rhombohedral PbGe7 (space group R3, No. 146); WC (remark: doubtful: it includes the strain energy of another functional's geometry); formation energy: 0.17 eV per atom
tetragonal BaAuCd3 (space group I4mm, No. 107); PET-OMat-S (machine-learned potential); formation energy: -0.41 eV per atom
tetragonal SrMgAgSn2 (space group I-4m2, No. 119), [001] axis strained uniaxially by -1.5%; HSE03; calculated band gap: 0.00 eV
orthorhombic Rb2NaAgTiTe4 (space group C222, No. 21); LAK; formation energy: -0.93 eV per atom
CdZn4S5 (space group R3m); Stillinger-Weber (force field); Voigt–Reuss–Hill shear modulus: 29.28 GPa; Hill-averaged Young's modulus: 78.24 GPa; C11: 121.8 GPa; C12: 56.10 GPa; C13: 58.26 GPa; C33: 126.6 GPa
hexagonal titanium(IV) telluride (space group P6_3mc, No. 186), ε_biax = +4.5% in the (0001) plane, all other strains zero; HSE06+D3(BJ) (remark: without LO-TO splitting); highest phonon wavenumber at q = 0 (without LO–TO splitting): 285 cm^-1
tetragonal ordered Mg0.5Hg0.5SiP2 (space group I-4, No. 82); HSE; average volume per atom: 20.9 Å^3/atom
trigonal CdHgZnS3 (space group P3m1, No. 156); PET-MAD-S 1.6 (machine-learned potential); average volume per atom: 23.6 Å^3/atom
rhombohedral Hf2Mo3Cr (space group R-3m, No. 166); r2SCAN-L; calculated band gap: 0.00 eV
tetragonal Lu2PdAg (space group P4/mmm, No. 123); HSE03 (remark: doubtful); average Fermi velocity: 7.630 10⁵ m/s
cubic YScCuAg (space group F-43m, No. 216); optB88-vdW; average volume per atom: 20.7 Å^3/atom
tetragonal PtRh4Ti5 (space group P4/mmm, No. 123); r²SCAN; electronic density of states near the Fermi level (within about 0.2 eV): 1.123 states/eV per atom
monoclinic ordered Mg0.5CdZn0.5SO (space group Pm, No. 6); DFT-LDA; hole eff. mass (directional harmonic avg.): 0.431 m_e; energy relative to the composition-weighted average of MgCd2ZnO4 and MgCd2ZnS4 in their Pm forms: 2.877 meV atom⁻¹
tetragonal Cu2PS4 (space group I-42m, No. 121), ε_biax = +2.4% in the (001) plane, all other strains zero; SevenNet-l3i5 (machine-learned potential) (remark: without LO-TO splitting); highest phonon wavenumber at q = 0 (without LO–TO splitting): 454 cm^-1
rhombohedral CsLi2SbBr6 (space group R-3, No. 148); PET-MAD-S 1.6 (machine-learned potential); lowest ω_opt(Γ) (< 0 if imaginary): 29.92 cm^-1
rhombohedral SbGaF6 (space group R-3, No. 148); r²SCAN; lowest ω_opt(Γ) (< 0 if imaginary): 116.6 cm^-1
orthorhombic YSc2Rh3Ni3In3 (space group Imm2, No. 44); DFT-LDA (remark: doubtful: it includes the strain energy of another functional's geometry); energy relative to the composition-weighted average of ScRhNiIn and YRhNiIn in their F-43m forms: 3.700 meV atom⁻¹
rhombohedral Au2RuBr6 (space group R-3, No. 148); optB88-vdW; calculated band gap: 0.00 eV
MgPd5Se (space group P4/mmm); DFT-LDA; calculated band gap: 0.00 eV
tetragonal ordered Hf0.5Zr0.5MoGe (space group I4mm, No. 107); DFT-LDA; formation energy: -0.59 eV per atom
cubic NbPtIn (space group F-43m, No. 216); RPA@r2SCAN; formation energy: -0.47 eV per atom
InAl6Sb3As4 (space group C2/m), at 4 GPa; DFT-LDA; average volume per atom: 19.5 Å^3/atom
InGa4Sb5 (space group I-4); r²SCAN (remark: without LO-TO splitting); highest phonon wavenumber at q = 0 (without LO–TO splitting): 218 cm^-1
tetragonal Ti3Mn2Fe (space group P4/mmm, No. 123), +1.5% isotropic strain within the (001) plane; DFT-LDA; electronic density of states near the Fermi level (within about 0.2 eV): 0.943 states/eV per atom; highest spin magnetic moment among all atomic sites: 0.000 μB
TaNb3W2Mo2 (space group I4mm); HSE; formation energy: -0.11 eV per atom
monoclinic InAuI2 (space group C2/m, No. 12); r²SCAN; average volume per atom: 40.3 Å^3/atom
trigonal ordered Ga0.5Al0.5As (space group P3m1, No. 156), +1.5% isotropic strain within the (0001) plane; r2SCAN+D3(BJ); E(ε) − E(0): 5.598 meV atom⁻¹; mean in-plane stress (negative in compression): 2.576 GPa
In2AlGaP2Sb2 (space group Pm); r²SCAN; average volume per atom: 27.2 Å^3/atom
ferroelectric lithium metatantalate, [0001] axis strained uniaxially by -1.5%; PET-OMat-S (machine-learned potential); lowest ω_opt(Γ) (< 0 if imaginary): 133.5 cm^-1; average lattice thermal conductivity at room temperature: 6.036 W m⁻¹ K⁻¹; κ_L perpendicular to c at room temperature: 5.463 W m⁻¹ K⁻¹; κ_L along the c axis at room temperature: 7.184 W m⁻¹ K⁻¹; κ_l,avg (300 K, no isotope scattering): 6.049 W m⁻¹ K⁻¹ [experimental value: unstrained LiTaO3 (R3c): thermal conductivity 4.2 W/(m K) (single crystal), thermal conductivity 4.4 W/(m K) (298 K); unstrained LiTaO3 (trigonal, R3c): thermal conductivity 4.4 W/(m K)]
Nb2MoAl (space group Ama2), on the lattice of W2MoAl; r²SCAN; average distance from each atom to its closest neighbor: 2.545 angstrom; Nb-site bond length averaged over the 14 nearest neighbours: 2.885 angstrom
trigonal Ti2V3S4Se6 (space group P3m1, No. 156); GGA-PBEsol; magnetic moment per atom: 0.12 Bohr magnetons per atom
NbRhPtZn (space group I-4m2); HSE; formation energy: -0.74 eV per atom